Computed values

[HSE06] ordered Hf0.5Zr0.5O2 in Pc, V_O–V_Zr pair, at an O site coordinated by 1 Hf and 2 Zr (mean distance 2.11 Å), magnetic moment 0 μB in charge state 0 and 1 μB in charge state -1 (remark: one charge is never the lowest (negative U); from an extrapolated curve; such values missed their lab check): reorganization energy in charge state 0, from the optimized geometry of charge state -1 = 3.30 eV, S (q = 0, from the q = -1 geometry) = 44